RPBE//rev-vdW-DF2 gives the surface reaction NbF5* + H* → NbF4* + HF* on the Si-terminated NbSi2(10-12) surface (remark: the saddle is only one stage's, and another may be higher; the barrier may be too low, as DFT didn't follow the whole path; DFT didn't follow the whole path) an activation energy Ea (reference: reactants adsorbed separately) of 1.55 eV.

transition-state theory on r²SCAN+rVV10 gives the reaction C4H4N* + H2O → pyrrole + OH* at a full inhibitor layer of pyrrole (bound by pyrrole + OH* → C4H4N* + H2O; 3.3 per nm²) on OH-terminated amorphous HfO2 (6.7 OH nm⁻²) (1.19 nm² supercell, gas pressure 10 Pa) (remark: this method missed its lab check on layers' densities and losses; a higher saddle may lie on the way; one patch of a glass that a learned potential made) an Arrhenius Ea of the reaction from the adsorbed state at 250 °C of 0.61 eV, a log10 A (s⁻¹), reaction from the adsorbed state, 250 °C of 12.1, a log10(k/s⁻¹) from the adsorbed state at 250 °C of 6.1, a log10 of the rate constant of the reverse reaction in s⁻¹ at 250 °C of 4.7 and a lg of the reactive collision probability at the surface at 250 °C of -0.7.

r²SCAN+rVV10 gives a freestanding GeO2 thin film with (001) surfaces and 10 cation layers derived from the orthorhombic α-PbO2-type structure (Pbcn) (indices defined for lattice constants 4.3, 5.3, 4.8 Å, nothing adsorbed) (remark: not checked against measurements) a surface energy γ (mean of both faces) of 1.9 J m-2, an energy relative to bulk rutile (P42/mnm) of 367.8 meV per cation, a relative energy of the corresponding bulk phase (bulk rutile, P42/mnm, taken as zero) of 99.7 meV per cation and a size of the vacuum-level shift from one face to the other of 0.00 eV.

r2SCAN predicts that substitutional Fe solute on the Cd site at the (0001) deformation fault (I2) in cadmium selenide (P63mc) (in the q = +1 charge state) has a magnetic moment of Fe at the site nearest the fault plane of 3.79 μB and a local magnetic moment on Fe in the bulk-like region away from the fault of 3.79 μB.

HSE06 predicts that C on Al's site in zinc-blende AlP (F-43m) (remark: a lower state may be missing; this method missed its lab check on levels) has a zero-phonon transition energy for hole capture by the q = 0 defect of 1.77 eV, a Franck–Condon shift for hole capture at charge 0 of 0.23 eV, an average phonon energy ⟨ħω⟩ for hole trapping at a defect of charge 0 of 46 meV, a Huang–Rhys factor (lower bound) for hole capture in the 0 charge state of 5.1, a classical nonradiative hole-trapping barrier (defect charge 0 before capture) of 2.54 eV and a free-to-bound emission peak (radiative hole capture, initial q = 0) of 1.54 eV.

RPBE gives the Si atom adsorbed on the mixed Si–Ta termination of CuAl2-type Ta2Si(110) (bulk-truncated surface, most stable termination) (remark: not checked against measurements; this ideal face wouldn't be stable in equilibrium) an effective formation energy for the stoichiometric composition of the bulk at 300 °C, relative to that bulk of 0.11 eV.

r²SCAN on HSE06 geometries gives Al at the Si position in hafnon (hafnium silicate) (charge 0, spin 1/2, about Cs symmetry, nucleus: Hf with 8 O at 2.05 to 2.29 Å, 2.2 Å from the atom with the most spin) (remark: a lower, rearranged state exists) a spin density integrated over the atom's Voronoi cell of -0.010 electrons.

rev-vdW-DF2 predicts that trifluoroacetylacetone (enol) adsorbed on bare RuAl(110) (coverage 1.00 × 10¹⁴ cm⁻², molecular state) (remark: the same calculation in r2SCAN+rVV10 missed its lab check) has an Ead (negative values indicate attraction to the surface) of -1.84 eV.